| Compound | Space group | Case | Theory | Result |
|---|---|---|---|---|
| B2 AlRh | Pm-3m | - | DFT (PBEsol) | mean atomic volume 13.3 Å3/atom |
| ordered Ge0.25Si0.75O2 | P2/m | -2% equibiaxial strain in (010) | DFT (PBEsol) | mean atomic volume 8.0 Å3/atom |
| half-Heusler YNiBi | - | -1.5% equibiaxial strain in (001) | revPBE | lowest zone-center optical phonon frequency (negative if imaginary) 147.3 cm-1 |
| SnPb2SeTe2 | P-3m1 | uniaxial [11-20] strain of -1.2% | PBE0 | computed E_gap 0.90 eV |
| ordered Hf0.5Ti0.5MoO4 | P2/m | uniaxial [001] strain of +1% | SevenNet-l3i5 (machine-learned potential) | strain energy 0.395 meV per atom; uniaxial stress (+ tensile, − compressive) 1.060 GPa |
| Cs2PbZnBr6 | Pmm2 | - | DFT (PBE) | mean atomic volume 36.8 Å3/atom |
| PbBi2Te4 | - | 2D sheet | HSE06@PBE | ionization potential 5.53 eV |
| Zr5Al2C3 | R-3m | -1% equibiaxial strain in (0001) | DFT (PBEsol) | perpendicular strain ε_⊥ along the (0001) normal 0.568 % |